Calculated properties

TASK gives an O vacancy near the amorphous Al2O3/β-Ga2O3(-201) interface (0.8 Å into the β-Ga2O3 from interface 2, at a site bonded to 3 Ga) (remark: one site in one model; a metastable level in HSE06; the same calculation in HSE06 missed its lab check) a transition level above valence band of β-Ga2O3 (+1/0) of 2.05 eV.